Simulation summary

[HSE06] Ca15Ge9O32 in No. 1: theoretical band gap = 3.79 eV
[PBE0] ordered LuIn0.125Al0.875O3 in No. 2: theoretical band gap = 7.74 eV
[HSE06] Pb2HfO4 in I4/mmm: theoretical band gap = 2.94 eV
[r2SCANh] PbTi2O5 in Pnma, no spin: theoretical band gap = 3.52 eV
[r2SCAN] MoIrPt2 in No. 139: theoretical band gap = 0.00 eV
[HSE06] AuAl36B11N48 in P1: theoretical band gap = 1.32 eV
[r2SCAN] Ba3Ca4H12Cl2 in No. 174: theoretical band gap = 3.36 eV
[HSEsol] BaGaAlSe4 in I222: theoretical band gap = 3.36 eV